Relaxed structures from a DFT study of the reaction H2O(g) + H* → OH* + H2(g) (exchange with a surface group; the molecule's H atom bonds to the surface group's H atom, and the rest of the molecule stays on the surface) at a surface Al atom on otherwise clean AlN(11-20)

They can include metastable forms, forms that only their symmetry keeps from distorting, and reference structures, such as a clean host or a free molecule. Many lattices were held, and may come from another functional. Learned potentials proposed many of the starting structures, and made any amorphous part.

A slab (40 Al, 20 H, 40 N and 1 O atoms), relaxed in r2SCAN+rVV10 with the first 32 atoms held:
101
Lattice="10.7519 0 0 0 9.9456 0 0 0 25" pbc="T T F"
H 3.729 1.994 6
H 9.105 1.994 6
H 1.647 4.48 6
H 7.022 4.48 6
H 3.729 6.966 6
H 9.105 6.966 6
H 1.647 9.453 6
H 7.022 9.453 6
H 1.376 2.213 6.469
H 6.752 2.213 6.469
H 4 4.699 6.469
H 9.376 4.699 6.469
H 1.376 7.186 6.469
H 6.752 7.186 6.469
H 4 9.672 6.469
H 9.376 9.672 6.469
Al 0.896 0 7.3
Al 6.272 0 7.3
N 0.896 1.898 7.3
N 6.272 1.898 7.3
Al 4.48 2.486 7.3
Al 9.856 2.486 7.3
N 4.48 4.385 7.3
N 9.856 4.385 7.3
Al 0.896 4.973 7.3
Al 6.272 4.973 7.3
N 0.896 6.871 7.3
N 6.272 6.871 7.3
Al 4.48 7.459 7.3
Al 9.856 7.459 7.3
N 4.48 9.357 7.3
N 9.856 9.357 7.3
Al 3.557 0.023 8.841
Al 8.936 0.021 8.844
Al 1.813 2.511 8.843
Al 7.194 2.514 8.842
Al 3.561 4.996 8.845
Al 8.932 5 8.845
Al 1.812 7.483 8.848
Al 7.195 7.479 8.844
N 3.596 1.913 8.859
N 8.973 1.911 8.859
N 1.78 4.398 8.865
N 7.146 4.402 8.872
N 3.596 6.882 8.865
N 8.978 6.886 8.864
N 1.779 9.372 8.861
N 7.153 9.368 8.858
Al 0.882 0.016 10.393
Al 6.265 0.016 10.387
N 0.911 1.918 10.389
N 6.286 1.916 10.386
Al 4.496 2.498 10.379
Al 9.865 2.499 10.392
N 4.465 4.397 10.411
N 9.841 4.398 10.391
Al 0.878 4.998 10.389
Al 6.264 4.993 10.425
N 0.915 6.892 10.396
N 6.273 6.888 10.385
Al 4.487 7.483 10.39
Al 9.865 7.478 10.415
N 4.464 9.38 10.389
N 9.845 9.379 10.384
N 3.579 1.912 11.946
Al 3.557 5.009 11.946
N 8.962 6.875 11.946
N 7.171 9.347 11.938
Al 3.565 0.006 11.985
N 8.965 1.9 11.954
Al 1.791 2.494 11.989
Al 7.194 2.503 11.982
N 1.792 4.394 11.964
N 7.135 4.391 11.982
Al 8.924 4.984 11.972
N 3.584 6.883 11.976
Al 7.185 7.444 11.969
Al 1.775 7.478 12.018
N 1.79 9.372 11.96
Al 8.955 9.936 11.992
Al 0.715 0.104 13.315
Al 6.137 0.092 13.296
Al 4.651 2.515 13.292
Al 10.003 2.591 13.325
Al 0.708 5.107 13.29
Al 4.678 7.596 13.291
N 0.896 1.881 13.483
N 6.282 1.858 13.455
N 4.476 4.346 13.499
N 9.834 4.368 13.488
N 0.865 6.862 13.489
N 6.293 6.856 13.496
Al 9.905 7.529 13.486
N 9.842 9.34 13.481
N 4.486 9.358 13.475
Al 6.326 5.011 13.597
H 4.012 4.635 14.361
H 7.866 6.847 14.591
H 9.003 5.745 14.713
O 8.84 6.724 14.818
H 6.978 4.51 14.965

A slab (40 Al, 20 H, 40 N and 1 O atoms), relaxed in r2SCAN+rVV10 with the first 32 atoms held:
101
Lattice="10.7519 0 0 0 9.9456 0 0 0 25" pbc="T T F"
H 3.729 1.994 6
H 9.105 1.994 6
H 1.647 4.48 6
H 7.022 4.48 6
H 3.729 6.966 6
H 9.105 6.966 6
H 1.647 9.453 6
H 7.022 9.453 6
H 1.376 2.213 6.469
H 6.752 2.213 6.469
H 4 4.699 6.469
H 9.376 4.699 6.469
H 1.376 7.186 6.469
H 6.752 7.186 6.469
H 4 9.672 6.469
H 9.376 9.672 6.469
Al 0.896 0 7.3
Al 6.272 0 7.3
N 0.896 1.898 7.3
N 6.272 1.898 7.3
Al 4.48 2.486 7.3
Al 9.856 2.486 7.3
N 4.48 4.385 7.3
N 9.856 4.385 7.3
Al 0.896 4.973 7.3
Al 6.272 4.973 7.3
N 0.896 6.871 7.3
N 6.272 6.871 7.3
Al 4.48 7.459 7.3
Al 9.856 7.459 7.3
N 4.48 9.357 7.3
N 9.856 9.357 7.3
Al 3.556 0.024 8.837
Al 8.941 0.02 8.845
Al 1.81 2.511 8.846
Al 7.2 2.507 8.841
Al 3.554 4.999 8.84
Al 8.939 5.003 8.846
Al 7.199 7.482 8.847
N 3.597 1.915 8.858
N 8.976 1.91 8.86
N 1.778 4.399 8.869
N 7.15 4.397 8.864
N 3.595 6.883 8.865
N 8.976 6.887 8.868
Al 1.805 7.483 8.852
N 1.78 9.372 8.858
N 7.154 9.37 8.86
Al 0.879 0.015 10.388
Al 6.269 0.014 10.389
N 0.91 1.92 10.389
N 6.288 1.916 10.393
Al 4.5 2.502 10.373
Al 9.862 2.504 10.404
N 4.471 4.405 10.413
N 9.831 4.402 10.389
Al 0.867 4.994 10.399
Al 6.268 5.002 10.387
N 0.906 6.885 10.392
N 6.277 6.893 10.399
Al 4.485 7.486 10.389
Al 9.855 7.467 10.442
N 4.47 9.381 10.384
N 9.846 9.367 10.375
N 3.581 1.92 11.93
N 8.967 1.878 11.947
Al 3.522 5.014 11.923
N 1.805 9.358 11.933
Al 3.56 0.016 11.96
Al 1.782 2.5 11.993
Al 7.213 2.478 11.98
N 1.784 4.4 11.979
N 7.143 4.375 11.961
Al 8.955 4.994 12.008
N 3.567 6.884 11.97
N 8.956 6.879 11.983
Al 1.741 7.469 12.018
Al 7.202 7.463 11.998
N 7.169 9.357 11.956
Al 8.977 9.924 11.985
Al 0.755 0.085 13.301
Al 6.148 0.113 13.309
Al 4.633 2.48 13.293
Al 0.673 5.114 13.328
Al 6.191 5.101 13.32
Al 4.613 7.634 13.288
Al 10.011 2.515 13.368
N 9.853 4.286 13.44
N 0.942 1.856 13.485
N 6.291 1.89 13.488
N 4.488 4.327 13.515
N 0.853 6.872 13.495
N 6.212 6.857 13.491
N 4.484 9.4 13.469
N 9.872 9.371 13.464
Al 9.856 7.53 13.651
H 3.995 4.657 14.345
H 9.247 1.179 14.74
H 9.057 1.876 15.031
O 8.944 6.984 15.02
H 7.989 7.076 14.95

A slab (40 Al, 20 H, 40 N and 1 O atoms), relaxed in r2SCAN+rVV10 with the first 32 atoms held:
101
Lattice="10.7519 0 0 0 9.9456 0 0 0 25" pbc="T T F"
H 3.729 1.994 6
H 9.105 1.994 6
H 1.647 4.48 6
H 7.022 4.48 6
H 3.729 6.966 6
H 9.105 6.966 6
H 1.647 9.453 6
H 7.022 9.453 6
H 1.376 2.213 6.469
H 6.752 2.213 6.469
H 4 4.699 6.469
H 9.376 4.699 6.469
H 1.376 7.186 6.469
H 6.752 7.186 6.469
H 4 9.672 6.469
H 9.376 9.672 6.469
Al 0.896 0 7.3
Al 6.272 0 7.3
N 0.896 1.898 7.3
N 6.272 1.898 7.3
Al 4.48 2.486 7.3
Al 9.856 2.486 7.3
N 4.48 4.385 7.3
N 9.856 4.385 7.3
Al 0.896 4.973 7.3
Al 6.272 4.973 7.3
N 0.896 6.871 7.3
N 6.272 6.871 7.3
Al 4.48 7.459 7.3
Al 9.856 7.459 7.3
N 4.48 9.357 7.3
N 9.856 9.357 7.3
Al 3.556 0.023 8.838
Al 8.94 0.017 8.844
Al 1.811 2.51 8.845
Al 7.199 2.507 8.841
Al 3.554 4.999 8.84
Al 8.938 5.004 8.844
Al 7.198 7.482 8.847
N 3.597 1.914 8.859
N 8.974 1.908 8.857
N 1.779 4.398 8.869
N 7.15 4.397 8.864
N 3.595 6.883 8.865
N 8.976 6.887 8.867
Al 1.805 7.483 8.852
N 1.78 9.372 8.86
N 7.153 9.37 8.86
Al 0.879 0.012 10.393
Al 6.267 0.012 10.391
N 0.911 1.918 10.389
N 6.287 1.915 10.391
Al 4.5 2.501 10.373
Al 9.864 2.502 10.392
N 4.47 4.404 10.413
N 9.832 4.4 10.385
Al 0.868 4.994 10.398
Al 6.266 5.002 10.386
N 0.906 6.885 10.393
N 6.275 6.893 10.398
Al 4.484 7.486 10.389
Al 9.856 7.468 10.442
N 4.468 9.381 10.386
N 9.845 9.367 10.374
N 3.584 1.918 11.933
N 8.964 1.874 11.935
Al 3.524 5.014 11.925
N 1.804 9.361 11.943
Al 3.562 0.014 11.967
Al 1.788 2.495 11.991
Al 7.211 2.477 11.979
N 1.786 4.395 11.979
N 7.143 4.374 11.959
Al 8.952 4.995 12
N 3.566 6.885 11.971
N 8.954 6.876 11.977
Al 1.74 7.471 12.022
Al 7.201 7.462 11.996
N 7.167 9.355 11.955
Al 8.975 9.918 11.989
Al 0.742 0.079 13.315
Al 6.158 0.11 13.318
Al 4.638 2.478 13.296
Al 10.032 2.525 13.312
Al 0.676 5.111 13.327
Al 6.195 5.099 13.323
Al 4.614 7.634 13.29
N 9.853 4.281 13.428
N 0.942 1.853 13.488
N 6.296 1.889 13.486
N 4.49 4.325 13.516
N 0.853 6.867 13.495
N 6.212 6.855 13.489
N 4.491 9.399 13.473
N 9.867 9.357 13.459
Al 9.853 7.522 13.649
H 3.995 4.656 14.345
O 8.951 6.928 15.005
H 7.999 7.054 14.968
H 7.63 2.496 18.034
H 8.102 3.07 18.001

A slab (40 Al, 20 H, 40 N and 1 O atoms), relaxed in r2SCAN+rVV10 with the first 32 atoms held:
101
Lattice="10.7519 0 0 0 9.9456 0 0 0 25" pbc="T T F"
H 3.729 1.994 6
H 9.105 1.994 6
H 1.647 4.48 6
H 7.022 4.48 6
H 3.729 6.966 6
H 9.105 6.966 6
H 1.647 9.453 6
H 7.022 9.453 6
H 1.376 2.213 6.469
H 6.752 2.213 6.469
H 4 4.699 6.469
H 9.376 4.699 6.469
H 1.376 7.186 6.469
H 6.752 7.186 6.469
H 4 9.672 6.469
H 9.376 9.672 6.469
Al 0.896 0 7.3
Al 6.272 0 7.3
N 0.896 1.898 7.3
N 6.272 1.898 7.3
Al 4.48 2.486 7.3
Al 9.856 2.486 7.3
N 4.48 4.385 7.3
N 9.856 4.385 7.3
Al 0.896 4.973 7.3
Al 6.272 4.973 7.3
N 0.896 6.871 7.3
N 6.272 6.871 7.3
Al 4.48 7.459 7.3
Al 9.856 7.459 7.3
N 4.48 9.357 7.3
N 9.856 9.357 7.3
Al 3.557 0.023 8.84
Al 8.936 0.021 8.844
Al 1.813 2.511 8.843
Al 7.194 2.514 8.843
Al 3.561 4.996 8.845
Al 8.932 5 8.845
Al 1.812 7.483 8.848
Al 7.195 7.479 8.844
N 3.596 1.913 8.859
N 8.973 1.911 8.86
N 1.78 4.398 8.865
N 7.146 4.402 8.873
N 3.596 6.882 8.864
N 8.978 6.886 8.864
N 1.779 9.372 8.861
N 7.153 9.368 8.858
Al 0.882 0.016 10.392
Al 6.265 0.016 10.387
N 0.911 1.918 10.389
N 6.287 1.916 10.387
Al 4.496 2.498 10.379
Al 9.865 2.498 10.392
N 4.465 4.397 10.411
N 9.841 4.398 10.392
Al 0.878 4.998 10.388
Al 6.264 4.993 10.426
N 0.914 6.892 10.396
N 6.273 6.888 10.385
Al 4.487 7.483 10.389
Al 9.864 7.478 10.415
N 4.464 9.38 10.389
N 9.844 9.379 10.385
N 3.579 1.912 11.945
Al 3.557 5.009 11.945
N 8.962 6.875 11.948
N 7.171 9.347 11.939
Al 3.564 0.006 11.983
N 8.965 1.9 11.955
Al 1.792 2.493 11.988
Al 7.194 2.503 11.983
N 1.792 4.393 11.962
N 7.135 4.391 11.983
Al 8.924 4.984 11.973
N 3.583 6.883 11.973
Al 7.184 7.444 11.972
Al 1.776 7.478 12.015
N 1.789 9.372 11.959
Al 8.955 9.936 11.993
Al 0.715 0.104 13.314
Al 6.135 0.092 13.297
Al 4.65 2.516 13.291
Al 10.003 2.591 13.325
Al 0.71 5.107 13.288
Al 4.675 7.596 13.29
N 0.896 1.881 13.482
N 6.281 1.858 13.455
N 4.475 4.346 13.498
N 9.835 4.368 13.49
N 0.867 6.862 13.488
N 6.288 6.856 13.495
Al 9.907 7.53 13.485
N 9.843 9.339 13.481
N 4.483 9.358 13.474
Al 6.324 5.012 13.599
H 4.011 4.634 14.36
H 7.887 6.831 14.613
H 9.028 5.73 14.695
O 8.861 6.707 14.821
H 6.972 4.508 14.967

A slab (40 Al, 18 H, 40 N and 1 O atoms), relaxed in r2SCAN+rVV10 with the first 32 atoms held:
99
Lattice="10.7519 0 0 0 9.9456 0 0 0 25" pbc="T T F"
H 3.729 1.994 6
H 9.105 1.994 6
H 1.647 4.48 6
H 7.022 4.48 6
H 3.729 6.966 6
H 9.105 6.966 6
H 1.647 9.453 6
H 7.022 9.453 6
H 1.376 2.213 6.469
H 6.752 2.213 6.469
H 4 4.699 6.469
H 9.376 4.699 6.469
H 1.376 7.186 6.469
H 6.752 7.186 6.469
H 4 9.672 6.469
H 9.376 9.672 6.469
Al 0.896 0 7.3
Al 6.272 0 7.3
N 0.896 1.898 7.3
N 6.272 1.898 7.3
Al 4.48 2.486 7.3
Al 9.856 2.486 7.3
N 4.48 4.385 7.3
N 9.856 4.385 7.3
Al 0.896 4.973 7.3
Al 6.272 4.973 7.3
N 0.896 6.871 7.3
N 6.272 6.871 7.3
Al 4.48 7.459 7.3
Al 9.856 7.459 7.3
N 4.48 9.357 7.3
N 9.856 9.357 7.3
Al 3.556 0.023 8.839
Al 8.94 0.017 8.845
Al 1.811 2.51 8.845
Al 7.199 2.507 8.841
Al 3.554 4.999 8.841
Al 8.938 5.004 8.845
Al 7.199 7.482 8.847
N 3.598 1.915 8.859
N 8.975 1.909 8.857
N 1.779 4.398 8.87
N 7.15 4.397 8.864
N 3.595 6.882 8.865
N 8.976 6.887 8.867
Al 1.805 7.483 8.853
N 1.78 9.372 8.86
N 7.153 9.37 8.86
Al 0.879 0.012 10.393
Al 6.268 0.012 10.391
N 0.911 1.918 10.39
N 6.288 1.915 10.392
Al 4.501 2.501 10.374
Al 9.864 2.502 10.393
N 4.47 4.404 10.415
N 9.832 4.4 10.386
Al 0.868 4.994 10.399
Al 6.267 5.002 10.387
N 0.906 6.885 10.393
N 6.276 6.893 10.399
Al 4.484 7.485 10.39
Al 9.856 7.468 10.442
N 4.469 9.381 10.386
N 9.846 9.368 10.374
N 3.585 1.919 11.934
N 8.966 1.874 11.936
Al 3.524 5.014 11.927
N 1.805 9.361 11.942
Al 3.562 0.014 11.966
Al 1.789 2.497 11.991
Al 7.211 2.477 11.98
N 1.786 4.396 11.98
N 7.144 4.374 11.96
Al 8.953 4.995 12.002
N 3.566 6.885 11.972
N 8.955 6.876 11.979
Al 1.74 7.471 12.022
Al 7.202 7.462 11.997
N 7.168 9.355 11.955
Al 8.976 9.918 11.989
Al 0.744 0.079 13.314
Al 6.157 0.11 13.317
Al 4.639 2.478 13.296
Al 10.034 2.524 13.313
Al 0.676 5.112 13.329
Al 6.196 5.098 13.324
Al 4.614 7.634 13.29
N 9.854 4.281 13.431
N 0.944 1.853 13.488
N 6.296 1.889 13.487
N 4.49 4.325 13.519
N 0.854 6.868 13.497
N 6.212 6.855 13.488
N 4.49 9.399 13.473
N 9.869 9.359 13.459
Al 9.855 7.525 13.651
H 3.999 4.653 14.351
O 8.949 6.938 15.006
H 7.998 7.071 14.97

A slab (40 Al, 20 H, 40 N and 1 O atoms), relaxed in r2SCAN+rVV10 with the first 32 atoms held:
101
Lattice="10.7519 0 0 0 9.9456 0 0 0 27.5" pbc="T T F"
H 3.729 1.994 6
H 9.105 1.994 6
H 1.647 4.48 6
H 7.022 4.48 6
H 3.729 6.966 6
H 9.105 6.966 6
H 1.647 9.453 6
H 7.022 9.453 6
H 1.376 2.213 6.469
H 6.752 2.213 6.469
H 4 4.699 6.469
H 9.376 4.699 6.469
H 1.376 7.186 6.469
H 6.752 7.186 6.469
H 4 9.672 6.469
H 9.376 9.672 6.469
Al 0.896 0 7.3
Al 6.272 0 7.3
N 0.896 1.898 7.3
N 6.272 1.898 7.3
Al 4.48 2.486 7.3
Al 9.856 2.486 7.3
N 4.48 4.385 7.3
N 9.856 4.385 7.3
Al 0.896 4.973 7.3
Al 6.272 4.973 7.3
N 0.896 6.871 7.3
N 6.272 6.871 7.3
Al 4.48 7.459 7.3
Al 9.856 7.459 7.3
N 4.48 9.357 7.3
N 9.856 9.357 7.3
Al 3.556 0.023 8.838
Al 8.939 0.017 8.847
Al 1.811 2.51 8.844
Al 7.198 2.507 8.842
Al 3.555 4.999 8.84
Al 8.938 5.004 8.848
Al 1.805 7.484 8.849
Al 7.199 7.483 8.847
N 3.597 1.915 8.859
N 8.974 1.909 8.859
N 1.778 4.398 8.868
N 7.151 4.396 8.866
N 3.594 6.883 8.862
N 8.977 6.887 8.868
N 1.779 9.373 8.859
N 7.153 9.371 8.861
Al 0.875 0.014 10.391
Al 6.268 0.011 10.394
N 0.908 1.918 10.386
N 6.289 1.914 10.394
Al 4.501 2.501 10.374
Al 9.862 2.5 10.395
N 4.472 4.404 10.413
N 9.831 4.399 10.397
Al 0.867 4.996 10.394
Al 6.269 5.004 10.39
N 0.902 6.887 10.385
N 6.28 6.894 10.395
Al 4.489 7.484 10.385
Al 9.852 7.47 10.444
N 4.468 9.38 10.384
N 9.842 9.371 10.383
N 3.582 1.918 11.93
N 8.968 1.881 11.949
Al 3.522 5.014 11.922
N 1.797 9.37 11.94
Al 3.558 0.016 11.962
Al 1.788 2.49 11.986
Al 7.206 2.473 11.985
N 1.783 4.388 11.97
N 7.144 4.37 11.967
Al 8.947 5 12.009
N 3.556 6.885 11.952
N 8.957 6.878 11.985
Al 1.745 7.479 12.002
Al 7.197 7.461 12.009
N 7.167 9.357 11.96
Al 8.973 9.916 12.004
Al 0.736 0.08 13.318
Al 6.151 0.097 13.328
Al 4.635 2.471 13.298
Al 10.031 2.545 13.319
Al 0.691 5.117 13.312
Al 6.179 5.104 13.321
Al 4.593 7.635 13.28
N 0.933 1.858 13.485
N 6.291 1.879 13.492
N 4.48 4.317 13.515
N 9.847 4.31 13.472
N 0.878 6.868 13.476
N 6.178 6.852 13.455
N 9.863 9.349 13.481
N 4.476 9.402 13.47
Al 9.876 7.518 13.655
H 3.989 4.649 14.345
O 9.036 6.899 15.039
H 9.137 5.948 15.14
H 6.613 2.346 21.919
H 6.81 3.062 21.925

A slab (40 Al, 18 H, 40 N and 1 O atoms), relaxed in r2SCAN+rVV10 with the first 32 atoms held:
99
Lattice="10.7519 0 0 0 9.9456 0 0 0 27.5" pbc="T T F"
H 3.729 1.994 6
H 9.105 1.994 6
H 1.647 4.48 6
H 7.022 4.48 6
H 3.729 6.966 6
H 9.105 6.966 6
H 1.647 9.453 6
H 7.022 9.453 6
H 1.376 2.213 6.469
H 6.752 2.213 6.469
H 4 4.699 6.469
H 9.376 4.699 6.469
H 1.376 7.186 6.469
H 6.752 7.186 6.469
H 4 9.672 6.469
H 9.376 9.672 6.469
Al 0.896 0 7.3
Al 6.272 0 7.3
N 0.896 1.898 7.3
N 6.272 1.898 7.3
Al 4.48 2.486 7.3
Al 9.856 2.486 7.3
N 4.48 4.385 7.3
N 9.856 4.385 7.3
Al 0.896 4.973 7.3
Al 6.272 4.973 7.3
N 0.896 6.871 7.3
N 6.272 6.871 7.3
Al 4.48 7.459 7.3
Al 9.856 7.459 7.3
N 4.48 9.357 7.3
N 9.856 9.357 7.3
Al 3.556 0.023 8.838
Al 8.939 0.017 8.847
Al 1.811 2.51 8.844
Al 7.198 2.506 8.842
Al 3.555 4.999 8.84
Al 8.938 5.004 8.848
Al 1.805 7.484 8.849
Al 7.199 7.483 8.847
N 3.597 1.915 8.859
N 8.974 1.909 8.859
N 1.778 4.398 8.868
N 7.151 4.396 8.865
N 3.595 6.882 8.863
N 8.977 6.887 8.869
N 1.779 9.373 8.859
N 7.153 9.371 8.861
Al 0.875 0.014 10.391
Al 6.269 0.01 10.394
N 0.908 1.918 10.386
N 6.289 1.914 10.394
Al 4.501 2.501 10.374
Al 9.862 2.5 10.395
N 4.471 4.404 10.414
N 9.831 4.399 10.396
Al 0.867 4.996 10.393
Al 6.269 5.004 10.389
N 0.902 6.886 10.385
N 6.281 6.893 10.394
Al 4.489 7.483 10.385
Al 9.852 7.47 10.445
N 4.469 9.38 10.384
N 9.842 9.371 10.383
N 3.582 1.917 11.93
N 8.968 1.88 11.949
Al 3.521 5.013 11.923
N 1.798 9.369 11.94
Al 3.559 0.015 11.961
Al 1.788 2.49 11.985
Al 7.206 2.472 11.985
N 1.782 4.387 11.969
N 7.144 4.369 11.966
Al 8.948 5 12.008
N 3.557 6.885 11.953
N 8.958 6.877 11.987
Al 1.745 7.478 12.001
Al 7.198 7.461 12.008
N 7.168 9.357 11.96
Al 8.974 9.916 12.005
Al 0.737 0.081 13.317
Al 6.151 0.098 13.327
Al 4.634 2.47 13.298
Al 10.031 2.545 13.319
Al 0.692 5.116 13.312
Al 6.178 5.103 13.317
Al 4.593 7.634 13.281
N 0.933 1.858 13.485
N 6.291 1.88 13.492
N 4.478 4.316 13.516
N 9.848 4.31 13.47
N 0.88 6.867 13.476
N 6.179 6.85 13.453
N 9.864 9.348 13.48
N 4.477 9.401 13.471
Al 9.878 7.518 13.656
H 3.992 4.648 14.35
O 9.034 6.912 15.044
H 9.128 5.962 15.163
